DFT results

RuB [Immm], (010) slab, slab thickness = 12.3 Å | PBEsol | density of states within about 0.2 eV of the Fermi level: 0.483 states/eV per atom
GaFeV [I4mm], (110) slab, slab thickness = 18.1 Å | HSE06 | density of states within about 0.2 eV of the Fermi level: 0.470 states/eV per atom
Cu2AgMg, thin (100)-oriented layer, ~10 Å thick ({110} of the parent tetragonal lattice), outermost Ag replaced by In | HSE06 | density of states within about 0.2 eV of the Fermi level: 0.243 states/eV per atom
BiAu3Mg2 [P4/mmm], (101) slab, slab thickness = 9.5 Å | r2SCAN+SOC | density of states within about 0.2 eV of the Fermi level: 0.415 states/eV per atom